DFT results

GaNa3B4O9 (space group P21/m, #11) / r2SCAN meta-GGA / wavenumber ν̃ of the most intense IR line 1355 cm^-1 / intensity of the strongest IR band 1388 km/mol / total infrared absorption intensity 10940 km/mol / highest longitudinal-optic (LO) polar mode frequency 1454 cm^-1
InCrO3 (space group Pnma) / r2SCAN+U and HSE06 / wavenumber ν̃ of the most intense IR line 456 cm^-1 / intensity of the strongest IR band 743 km/mol / total infrared absorption intensity 4081 km/mol / highest longitudinal-optic (LO) polar mode frequency 736 cm^-1
Bi3CoO7 (space group Ama2) / r2SCAN+U / wavenumber ν̃ of the most intense IR line 427 cm^-1 / intensity of the strongest IR band 651 km/mol / total infrared absorption intensity 8921 km/mol / highest longitudinal-optic (LO) polar mode frequency 590 cm^-1
CsNdO2 (space group P63/mmc) / r2SCAN meta-GGA / wavenumber ν̃ of the most intense IR line 202 cm^-1 / intensity of the strongest IR band 2147 km/mol / total infrared absorption intensity 2929 km/mol / highest longitudinal-optic (LO) polar mode frequency 456 cm^-1
AlGaCa2O5 (space group Ima2, #46) / r2SCAN meta-GGA / wavenumber ν̃ of the most intense IR line 406 cm^-1 / intensity of the strongest IR band 1342 km/mol / total infrared absorption intensity 6330 km/mol / highest longitudinal-optic (LO) polar mode frequency 763 cm^-1
V6Fe4Cu3O24 (space group P1, #1) / r2SCAN+U and HSE06 / wavenumber ν̃ of the most intense IR line 674 cm^-1 / intensity of the strongest IR band 8919 km/mol / total infrared absorption intensity 45719 km/mol / highest longitudinal-optic (LO) polar mode frequency 1032 cm^-1
La4Te3S4 (space group C2/m, #12) / r2SCAN+rVV10 and r2SCAN / wavenumber ν̃ of the most intense IR line 234 cm^-1 / intensity of the strongest IR band 1682 km/mol / total infrared absorption intensity 4517 km/mol / highest longitudinal-optic (LO) polar mode frequency 301 cm^-1
langasite-type TaAl3Sr3Si2O14 / r2SCAN meta-GGA / wavenumber ν̃ of the most intense IR line 732 cm^-1 / intensity of the strongest IR band 2506 km/mol / total infrared absorption intensity 17145 km/mol / highest longitudinal-optic (LO) polar mode frequency 1050 cm^-1
Pb2NdAl3O8 (space group Pn-3m) / r2SCAN meta-GGA / wavenumber ν̃ of the most intense IR line 339 cm^-1 / intensity of the strongest IR band 4557 km/mol / total infrared absorption intensity 9729 km/mol / highest longitudinal-optic (LO) polar mode frequency 936 cm^-1
potassium jarosite (KFe3S2O14H6) / r2SCAN+U and HSE06 / wavenumber ν̃ of the most intense IR line 3557 cm^-1 / intensity of the strongest IR band 3932 km/mol / total infrared absorption intensity 21616 km/mol / highest longitudinal-optic (LO) polar mode frequency 3614 cm^-1
SrPdSe2O6 (space group C2/c, #15) / r2SCAN meta-GGA / wavenumber ν̃ of the most intense IR line 628 cm^-1 / intensity of the strongest IR band 1607 km/mol / total infrared absorption intensity 4985 km/mol / highest longitudinal-optic (LO) polar mode frequency 862 cm^-1
inverse spinel copper(II) gallate (space group Imma, #74) / r2SCAN and HSE06 / wavenumber ν̃ of the most intense IR line 404 cm^-1 / intensity of the strongest IR band 986 km/mol / total infrared absorption intensity 4285 km/mol / highest longitudinal-optic (LO) polar mode frequency 722 cm^-1
Ag4SeS (space group P4mm, #99) / r2SCAN meta-GGA / wavenumber ν̃ of the most intense IR line 274 cm^-1 / intensity of the strongest IR band 242 km/mol / total infrared absorption intensity 401 km/mol / highest longitudinal-optic (LO) polar mode frequency 286 cm^-1
LiNdTi2O6 (space group Pmc21) / r2SCAN meta-GGA / wavenumber ν̃ of the most intense IR line 263 cm^-1 / intensity of the strongest IR band 2021 km/mol / total infrared absorption intensity 15607 km/mol / highest longitudinal-optic (LO) polar mode frequency 872 cm^-1
potassium hydride (KH) (space group Fm-3m, #225) / r2SCAN meta-GGA / wavenumber ν̃ of the most intense IR line 480 cm^-1 / intensity of the strongest IR band 2815 km/mol / total infrared absorption intensity 2815 km/mol / highest longitudinal-optic (LO) polar mode frequency 798 cm^-1
α-silver(II) sulfate (space group C2/c, #15) / r2SCAN and HSE06 / wavenumber ν̃ of the most intense IR line 1036 cm^-1 / intensity of the strongest IR band 2385 km/mol / total infrared absorption intensity 6967 km/mol / highest longitudinal-optic (LO) polar mode frequency 1184 cm^-1
BaP3 (space group P21/c, #14) / r2SCAN+rVV10 and r2SCAN / wavenumber ν̃ of the most intense IR line 106 cm^-1 / intensity of the strongest IR band 112 km/mol / total infrared absorption intensity 586 km/mol / highest longitudinal-optic (LO) polar mode frequency 441 cm^-1
KIn(C2O4)2·4H2O (space group I41/a, #88) / r2SCAN+rVV10 and r2SCAN / wavenumber ν̃ of the most intense IR line 1631 cm^-1 / intensity of the strongest IR band 2735 km/mol / total infrared absorption intensity 16554 km/mol / highest longitudinal-optic (LO) polar mode frequency 3671 cm^-1
2H-BaNiO3 (space group P63/mmc) / r2SCAN+U / wavenumber ν̃ of the most intense IR line 488 cm^-1 / intensity of the strongest IR band 1507 km/mol / total infrared absorption intensity 2708 km/mol / highest longitudinal-optic (LO) polar mode frequency 668 cm^-1
AuLi3O3 (space group P42/mnm, #136) / r2SCAN meta-GGA / wavenumber ν̃ of the most intense IR line 580 cm^-1 / intensity of the strongest IR band 614 km/mol / total infrared absorption intensity 3370 km/mol / highest longitudinal-optic (LO) polar mode frequency 686 cm^-1
VLiSi2O6 pyroxene / r2SCAN+U and HSE06 / wavenumber ν̃ of the most intense IR line 885 cm^-1 / intensity of the strongest IR band 1535 km/mol / total infrared absorption intensity 8783 km/mol / highest longitudinal-optic (LO) polar mode frequency 1185 cm^-1
alpha-ruthenium tetraphosphide (space group P21/c, #14) / r2SCAN meta-GGA / wavenumber ν̃ of the most intense IR line 306 cm^-1 / intensity of the strongest IR band 354 km/mol / total infrared absorption intensity 1365 km/mol / highest longitudinal-optic (LO) polar mode frequency 516 cm^-1
germanium monosulfide (GeS) (space group P212121, #19) / r2SCAN meta-GGA / wavenumber ν̃ of the most intense IR line 264 cm^-1 / intensity of the strongest IR band 133 km/mol / total infrared absorption intensity 894 km/mol / highest longitudinal-optic (LO) polar mode frequency 333 cm^-1
CdKAs (space group P4/nmm, #129) / r2SCAN+rVV10 and r2SCAN / wavenumber ν̃ of the most intense IR line 131 cm^-1 / intensity of the strongest IR band 421 km/mol / total infrared absorption intensity 561 km/mol / highest longitudinal-optic (LO) polar mode frequency 190 cm^-1
Al4As2O9 (space group Pbam, #55) / r2SCAN meta-GGA / wavenumber ν̃ of the most intense IR line 476 cm^-1 / intensity of the strongest IR band 2091 km/mol / total infrared absorption intensity 12062 km/mol / highest longitudinal-optic (LO) polar mode frequency 1028 cm^-1
potassium trithionate (K2S3O6) (space group Pnma, #62) / r2SCAN meta-GGA / wavenumber ν̃ of the most intense IR line 1228 cm^-1 / intensity of the strongest IR band 831 km/mol / total infrared absorption intensity 3959 km/mol / highest longitudinal-optic (LO) polar mode frequency 1271 cm^-1
PtSeS (space group C2/m, #12) / r2SCAN+rVV10 and r2SCAN / wavenumber ν̃ of the most intense IR line 308 cm^-1 / intensity of the strongest IR band 79.4 km/mol / total infrared absorption intensity 214 km/mol / highest longitudinal-optic (LO) polar mode frequency 336 cm^-1
La4SeS5 (space group Immm, #71) / r2SCAN+rVV10 and r2SCAN / wavenumber ν̃ of the most intense IR line 233 cm^-1 / intensity of the strongest IR band 1603 km/mol / total infrared absorption intensity 5462 km/mol / highest longitudinal-optic (LO) polar mode frequency 325 cm^-1
Y3LuO6 (space group C2, #5) / r2SCAN meta-GGA / wavenumber ν̃ of the most intense IR line 367 cm^-1 / intensity of the strongest IR band 1012 km/mol / total infrared absorption intensity 8143 km/mol / highest longitudinal-optic (LO) polar mode frequency 622 cm^-1
Zn2Ge2AsP3 (space group C2) / r2SCAN meta-GGA / wavenumber ν̃ of the most intense IR line 337 cm^-1 / intensity of the strongest IR band 399 km/mol / total infrared absorption intensity 1743 km/mol / highest longitudinal-optic (LO) polar mode frequency 393 cm^-1
Na3VOS3 (space group Cmc21) / r2SCAN meta-GGA / wavenumber ν̃ of the most intense IR line 888 cm^-1 / intensity of the strongest IR band 534 km/mol / total infrared absorption intensity 2332 km/mol / highest longitudinal-optic (LO) polar mode frequency 917 cm^-1
ReCaBa2O6 (space group P-1, #2) / PBEsol+U / wavenumber ν̃ of the most intense IR line 599 cm^-1 / intensity of the strongest IR band 3077 km/mol / total infrared absorption intensity 10261 km/mol / highest longitudinal-optic (LO) polar mode frequency 651 cm^-1